Simulation summary

## BiLaNaKO5 (space group #129)
r²SCAN results
principal component of the electric field gradient at the bismuth site: -3.90 ×10²¹ V/m²
ηQ(Bi): 0.00
size of the Bi NMR quadrupolar coupling CQ: 39.8 MHz
maximum bismuth nuclear quadrupole resonance (NQR) frequency: 6.64 MHz